| formula | system | theory | remark | result |
|---|---|---|---|---|
| Ga-Zn-O in the amorphous phase (Ga:Zn at. ratio 1:1) | O atom (bonded to 1 Ga and 2 Zn at 1.82 to 1.93 Å), melt-quench model no. 5, without defects | HSE06 on r2SCAN geometries | such values missed their lab check; a learned potential made the glass; the sign means little, as η is near 1 | quadrupole coupling C_Q of ¹⁷O -4.03 MHz |
| amorphous InGaZnO_x (In/Ga/Zn molar ratio 2/3/1) | O atom (bonded to 1 Ga and 2 Zn; 2.52 Å from the defect) at interstitial H (charge -1; as a hydroxyl; nearest metals Zn at 2.3 Å, Zn at 2.4 Å, Ga at 2.5 Å, Ga at 2.6 Å and Zn at 2.7 Å) | r2SCAN | such values missed their lab check; a learned potential made the glass; metals trap two of the electrons, and in HSE06 such forms are almost never as stable as charge +1 | quadrupole coupling C_Q of ¹⁷O 5.42 MHz; field-gradient asymmetry η 0.70 |